{"compound": "ScCu2Sn3", "space_group": "P6/mmm", "method": "PET-OMat-S (machine-learned potential)", "remark": "without LO-TO splitting", "maximum zone-center phonon frequency (no LO-TO splitting) [cm-1]": 206}
{"compound": "GaAl₅P₃Sb₃", "space_group": "No. 25", "method": "DFT-PBEsol", "remark": "without LO-TO splitting", "maximum zone-center phonon frequency (no LO-TO splitting) [cm-1]": 414}
{"compound": "IF3", "space_group": "Cmc21", "system": "at 2 GPa", "method": "HSE06+D3(BJ)", "remark": "without LO-TO splitting", "maximum zone-center phonon frequency (no LO-TO splitting) [cm-1]": 639}
{"compound": "B19 VPt", "space_group": "Pmma", "system": "+0.8% uniaxial strain along [010]", "method": "DFT-PBEsol", "remark": "without LO-TO splitting", "maximum zone-center phonon frequency (no LO-TO splitting) [cm-1]": 264}
{"compound": "ZrV2C2", "space_group": "Immm", "method": "PET-MAD-S 1.6 (machine-learned potential)", "remark": "without LO-TO splitting", "maximum zone-center phonon frequency (no LO-TO splitting) [cm-1]": 648}
{"compound": "D022 TaPd₃", "system": "uniaxial [100] strain of +1.2%", "method": "EAM (force field)", "remark": "without LO-TO splitting", "maximum zone-center phonon frequency (no LO-TO splitting) [cm-1]": 191}
{"compound": "CuGa₃P₂Te₂", "space_group": "No. 115", "method": "SG4", "remark": "without LO-TO splitting", "maximum zone-center phonon frequency (no LO-TO splitting) [cm-1]": 341}
{"compound": "Ga₆N₂P₃As", "space_group": "No. 156", "system": "biaxially strained by +1% in the (0001) plane", "method": "MACE-MPA-0 (machine-learned potential)", "remark": "without LO-TO splitting", "maximum zone-center phonon frequency (no LO-TO splitting) [cm-1]": 507}
{"compound": "Be2Mg2SeTe3", "space_group": "R3m", "method": "DFT (r2SCAN)", "remark": "without LO-TO splitting", "maximum zone-center phonon frequency (no LO-TO splitting) [cm-1]": 512}
{"compound": "Hf₂VSi₂Ge", "space_group": "No. 65", "method": "DFT (r2SCAN)", "remark": "without LO-TO splitting", "maximum zone-center phonon frequency (no LO-TO splitting) [cm-1]": 356}
{"compound": "AuAgSb4", "space_group": "P2/m", "method": "hybrid DFT (HSE06)", "remark": "without LO-TO splitting", "maximum zone-center phonon frequency (no LO-TO splitting) [cm-1]": 140}
{"compound": "Ga₃Al₃TeSe₂S₃", "space_group": "No. 157", "method": "PET-OMat-S+D3(BJ) (machine-learned potential)", "remark": "without LO-TO splitting", "maximum zone-center phonon frequency (no LO-TO splitting) [cm-1]": 421}
{"compound": "H₃BOF₄", "space_group": "No. 2", "method": "HSE06+D3(BJ)", "remark": "without LO-TO splitting", "maximum zone-center phonon frequency (no LO-TO splitting) [cm-1]": 3300}
{"compound": "Mg3SnO", "space_group": "Pm-3m", "method": "DFT (r2SCAN)", "remark": "without LO-TO splitting", "maximum zone-center phonon frequency (no LO-TO splitting) [cm-1]": 321}
{"compound": "Ca₂Pt₅AuAl₄", "space_group": "No. 65", "system": "uniaxial [001] strain of +1.5%", "method": "DFT-PBEsol", "remark": "without LO-TO splitting", "maximum zone-center phonon frequency (no LO-TO splitting) [cm-1]": 408}
{"compound": "PbBrI", "space_group": "No. 166", "system": "(0001) biaxial strain, ε∥ = +2%, ε⊥ = 0", "method": "rVV10", "remark": "without LO-TO splitting", "maximum zone-center phonon frequency (no LO-TO splitting) [cm-1]": 123}
{"compound": "Mg₃Pt₂In", "space_group": "No. 123", "method": "DFT-PBEsol", "remark": "without LO-TO splitting", "maximum zone-center phonon frequency (no LO-TO splitting) [cm-1]": 325}
{"compound": "Li₄CuAsBrCl", "space_group": "No. 44", "method": "PET-OMat-S (machine-learned potential)", "remark": "without LO-TO splitting", "maximum zone-center phonon frequency (no LO-TO splitting) [cm-1]": 427}
{"compound": "TaPt", "space_group": "No. 129", "method": "hybrid DFT (HSE06)", "remark": "without LO-TO splitting", "maximum zone-center phonon frequency (no LO-TO splitting) [cm-1]": 191}
{"compound": "wurtzite-stannite MgCu₂SiS₄", "system": "biaxially strained by -2.4% in the (010) plane", "method": "DFT (r2SCAN)", "remark": "without LO-TO splitting", "maximum zone-center phonon frequency (no LO-TO splitting) [cm-1]": 532}
{"compound": "MgMnC2O6", "space_group": "R-3", "system": "-1.5% biaxial strain in the (10-10) plane, other dimensions held", "method": "DFT (r2SCAN)", "remark": "without LO-TO splitting", "maximum zone-center phonon frequency (no LO-TO splitting) [cm-1]": 1460}
{"compound": "monoclinic Ag₂CO₃", "system": "+2.25% shear, axes [001] and [010]", "method": "PET-OMat-S+D3(BJ) (machine-learned potential)", "remark": "without LO-TO splitting", "maximum zone-center phonon frequency (no LO-TO splitting) [cm-1]": 1483}
{"compound": "Ca₃MgO₄", "space_group": "No. 65", "system": "uniaxial [001] strain of -1.6%", "method": "r²SCAN+D3(BJ)", "remark": "without LO-TO splitting", "maximum zone-center phonon frequency (no LO-TO splitting) [cm-1]": 551}
{"compound": "PbCl₄", "space_group": "No. 121", "method": "sX-LDA", "remark": "without LO-TO splitting", "maximum zone-center phonon frequency (no LO-TO splitting) [cm-1]": 347}